Computed values

Fe3CoBa8S16 (Pm, No. 6) by r²SCAN+rVV10 (remark: the magnetic order is undecided) -> magnetic moment 0.00 μB per atom
Ti4Sc3Mn5O16 (P2/m, No. 10) by r²SCAN (remark: the magnetic order is undecided) -> magnetic moment 0.07 μB per atom
Cs2NbI4F2 (I4/mmm) by r²SCAN+rVV10 -> magnetic moment 0.00 μB per atom
PaTh3C4 (R-3m, No. 166) by r²SCAN+rVV10 -> magnetic moment 0.00 μB per atom
Al7YN8 (Pmc21, No. 26) by r²SCAN -> magnetic moment 0.00 μB per atom
V4Rb3CsF12 (P63/mmc, No. 194) by r²SCAN+U -> magnetic moment 0.00 μB per atom
Al4Ni3O9 (C2/m, No. 12) by r²SCAN -> magnetic moment 0.00 μB per atom
Lu4Na2Si9ON16 (Cm, No. 8) by r²SCAN -> magnetic moment 0.00 μB per atom
Ti3C2S2 (R-3m, No. 166) by r²SCAN -> magnetic moment 0.00 μB per atom
CoLa2LiO6 (R-3, No. 148) by r²SCAN -> magnetic moment 0.20 μB per atom
Hf3MgC2 (P63/mmc, No. 194) by r²SCAN -> magnetic moment 0.00 μB per atom
Mg2Sn3O8 (P4332) by HSE06 -> magnetic moment 0.00 μB per atom
Sr7FeTa4V4O24 (P1) by r²SCAN+U -> magnetic moment 0.00 μB per atom
Pd5PtSnSi2 (P212121) by r²SCAN -> magnetic moment 0.00 μB per atom
Pt8Co (I4/mmm, No. 139) by r²SCAN -> magnetic moment 0.48 μB per atom
Cs2Cd3S5 (C2) by r²SCANh -> magnetic moment 0.00 μB per atom
BiYO4 (P2/c, No. 13) by r²SCAN -> magnetic moment 0.00 μB per atom
Ru4HfBa6CsO18 (P3m1, No. 156) by r²SCAN+rVV10 -> magnetic moment 0.00 μB per atom
Bi13O20 (I23, No. 197) by r²SCAN (remark: the magnetic order is undecided) -> magnetic moment 0.03 μB per atom
Ni5Co6Lu5 (R-3m, No. 166) by r²SCAN (remark: the magnetic order is undecided) -> magnetic moment 0.47 μB per atom
Ta8W7Au6 (Fmmm) by r²SCAN -> magnetic moment 0.00 μB per atom
GeTeO5 (P21/c, No. 14) by r²SCAN+rVV10 -> magnetic moment 0.00 μB per atom
Ni2Pr2Br (P63/mmc, No. 194) by r²SCAN+rVV10 (remark: 4f moments left out; the magnetic order is undecided) -> magnetic moment 0.10 μB per atom
MoWO6 (P1, No. 1) by r²SCAN -> magnetic moment 0.00 μB per atom